Compound, Space group, System, Theory, Density of states within about 0.4 eV of the Fermi level [states/eV per atom]
PdCu₂In, "P4/mmm, tetragonal", "neutral Cu-on-Pd antisite defect (Cu(Pd)), 32-atom cell", r2SCAN+SOC, 0.352
La₂PdAs₂, "P6₃/mmc, hexagonal", "neutral As-on-Pd antisite defect (As(Pd)), 30-atom cell", DFT-r2SCAN, 0.257
Ru₂CoNi₂Al₅, "P4mm, tetragonal", -, DFT-HSE06, 0.246
Co2PdSi2, P4/mbm, "Bi substituting for Si, 1 in 12", r2SCAN+SOC, 0.523